Task: estimate the optB88-vdW result for the (11-20) surface of Ga2PSb in R-3m (3.7 Å film).
Answer: calculated band gap 0.0 eV

Q: What does r²SCAN give for a (001) film of Mo (about 8 Å thick, with Ta for the outermost Mo)?
A: The work function is 4.1 eV.

Task: estimate the PBEsol result for Pt2GeSi in Pmn21.
Answer: density of states within about 0.2 eV of the Fermi level 0.233 states/eV per atom

Task: estimate the PBE result for Si4GeC3 in P3m1 (remark: doubtful: the cell and its end members may not have kept one structure).
Answer: energy of mixing from SiC and SiGe in the P63mc structure 240.3 meV/atom

Q: What does PBE give for copper indium diselenide in R3m?
A: The density of states within about 0.2 eV of the Fermi level is 0.172 states/eV per atom and the mean Fermi velocity is 2.865 10⁵ m/s.

Task: estimate the LDA result for the (100) surface of orthorhombic magnesium germanium nitride (thickness t = 8.2 Å).
Answer: ionization energy 5.0 eV

Task: estimate the PBE result for the (001) surface of yttrium scandium nitride (YSc2N3) in Immm (thickness t = 4.9 Å) (remark: doubtful: it includes the strain energy of another functional's geometry).
Answer: surface energy 3.2 J/m2

Q: What does r²SCAN give for the (110) surface of barium platinum hydride (Ba2PtH6) in Cmce (thickness t = 8.2 Å)?
A: The calculated band gap is 2.3 eV.

Q: What does PBE+D3 give for the (10-10) surface of wurtzite magnesium telluride (thickness t = 16.0 Å)?
A: The electron affinity is 3.7 eV.

Q: What does PW91 give for a slab model of the (001) surface of strontium telluride (thickness of about 13 Å, with substitution of the outermost Sr by Ba)?
A: The electron affinity is 2.1 eV.

Task: estimate the LDA result for tungsten disulfide in P63/mmc (remark: doubtful: it includes the strain energy of another functional's geometry).
Answer: energy of formation -1.0 eV/atom
In the lab, WS2 (P63/mmc) shows a formation enthalpy of -259.4 kJ/mol, or -0.8962 eV/atom (C7, 298.15 K).

Q: What does optB88-vdW give for sodium lithium bismuth sulfide (Na2LiBi3S6) in C2/m?
A: The volume is 24 Å³/atom.

Task: estimate the LDA result for the (11-20) surface of lanthanum gallium aluminum oxide (La2GaAlO6) in R-3 (thickness t = 8.1 Å).
Answer: surface energy 1.4 J/m2

Q: What does PBE give for the (100) surface of HfWO4 in Pmn21 (6.1 Å film)?
A: The ionization energy is 3.7 eV.

Q: What does PBE+D3(BJ) give for the neutral point defect Se_Zn (next to 1 Se and 3 Te) in Zn2SeTe in P3m1 (supercell size: 36 atoms, reference: pure elements) (remark: doubtful: it includes the strain energy of another functional's geometry)?
A: The defect formation energy is 2.2 eV.

Task: estimate the LDA result for a neutral Hf vacancy (next to 6 N) in Hf2Ti2CN3 in R3m (32-atom cell).
Answer: density of states within about 0.4 eV of the Fermi level 0.294 states/eV per atom